## WC [P-6m2], free-standing 3.06 nm thick (11-20) film, 21 atomic layers
DFT-r2SCAN results
remark: magnetic here, unlike the bulk, perhaps spuriously; functionals differ widely on its moments
maximum atomic magnetic moment: 0.15 μB
minimum atomic magnetic moment m_min (negative when opposite to the largest moment): -0.02 μB
net magnetic moment per 42-atom cell (sum of atomic moments): 0.24 μB